First-principles data

MoCr3V10Ti2 (Pmmm, #47)
functional: r²SCAN
average DOS within approximately ±0.4 eV of the Fermi level: 1.410 states/eV per atom
ΔE_mix vs. I4/mmm TiV5Mo2 and I4/mmm TiV5Cr2: 2.357 meV/atom

Cu2NiCoMoNb3 (Pmm2, #25)
functional: r²SCAN
crystal density: 8.899 g/cm^3
average distance from each atom to its closest neighbor: 2.588 Å
average nearest-neighbor distance around Co (CN = 14): 2.806 Å
average nearest-neighbor distance around Ni (CN = 14): 2.806 Å